{"compound": "WTi5C6", "space_group": "#187", "method": "optB88-vdW", "density of states within about 0.4 eV of the Fermi level [states/eV per atom]": 0.440}
{"compound": "ZrWSn2Se4S4", "space_group": "#2", "method": "GGA-PBEsol", "density of states within about 0.4 eV of the Fermi level [states/eV per atom]": 0.435, "shear modulus (Hill average) [GPa]": 19.55, "Young's modulus (Hill average) [GPa]": 48.72, "highest zone-centre vibration of the computed cell [cm⁻¹]": 333.5, "Poisson's ratio (Hill average)": 0.246, "longitudinal speed of sound in a polycrystal [km/s]": 3.246}
{"compound": "molybdenum diboride", "space_group": "#194", "method": "HSE", "density of states within about 0.4 eV of the Fermi level [states/eV per atom]": 0.209, "shear modulus (Hill average) [GPa]": 251.9, "Young's modulus (Hill average) [GPa]": 601.3, "elastic constant C11 [GPa]": 631.4, "elastic constant C12 [GPa]": 129.2, "elastic constant C13 [GPa]": 169.9, "experimental value": "MoB2 (phase not stated): Young's modulus 569 GPa"}
{"compound": "Hf2Ru", "space_group": "#123", "method": "r²SCAN", "density of states within about 0.4 eV of the Fermi level [states/eV per atom]": 0.680}
{"compound": "TiVB4", "space_group": "#191", "system": "superlattice, 2/2 stacking", "method": "GGA-PBEsol", "density of states within about 0.4 eV of the Fermi level [states/eV per atom]": 0.277}
{"compound": "CaMgAu2", "space_group": "P4/mmm", "method": "SCAN", "density of states within about 0.4 eV of the Fermi level [states/eV per atom]": 0.372}
{"compound": "ScIn", "space_group": "P4/mmm", "method": "HSE", "density of states within about 0.4 eV of the Fermi level [states/eV per atom]": 0.620}
{"compound": "Au6In", "space_group": "#12", "method": "optB86b-vdW", "density of states within about 0.4 eV of the Fermi level [states/eV per atom]": 0.295}
{"compound": "WN", "space_group": "P63mc", "method": "rVV10", "density of states within about 0.4 eV of the Fermi level [states/eV per atom]": 0.380}
{"compound": "9R-barium ruthenate", "space_group": "#166", "system": "+1.6% strain along [0001], no Poisson relaxation", "method": "r²SCAN+SOC", "density of states within about 0.4 eV of the Fermi level [states/eV per atom]": 0.581, "energy relative to the unstrained cell [meV/atom]": 2.830, "uniaxial stress, positive in tension [GPa]": 4.011}
{"compound": "CdI2-type titanium ditelluride", "method": "LDA (VWN)", "density of states within about 0.4 eV of the Fermi level [states/eV per atom]": 0.559}
{"compound": "Y6Hg2AlIn3", "space_group": "#107", "method": "HSE", "density of states within about 0.4 eV of the Fermi level [states/eV per atom]": 0.485}